When Rh_4/SiO2(101) (α-cristobalite, 2.4 OSiMe3 nm⁻², 2.4 OH nm⁻²) (lowest-energy structure found, unreacted with the surface) is calculated with rev-vdW-DF2 (remark: the same calculation in r2SCAN+rVV10 missed its lab check; may include a change of the surface itself; an atom lies within the surface; rests on an intact structure that is metastable against reacting with the surface), the energy to split into adsorbed clusters of 2 and 2 atoms is 2.62 eV.